Crystal	Symmetry	Functional	Result
TaAu3Po4	P-43m	r2SCAN+rVV10	V_zz at the Au nucleus -12.7 ×10²¹ V/m²; Au-site field-gradient asymmetry parameter 0.00; magnitude of C_Q(Au) 167 MHz; frequency of the uppermost Au NQR line 83.7 MHz
orthorhombic La2Mg4PtAu	Amm2	r2SCAN meta-GGA	V_zz at the Pt nucleus 33.5 ×10²¹ V/m²; Pt-site field-gradient asymmetry parameter 0.41; V_zz at the Au nucleus 29.7 ×10²¹ V/m²; Au-site field-gradient asymmetry parameter 0.39; magnitude of C_Q(Au) 393 MHz; frequency of the uppermost Au NQR line 202 MHz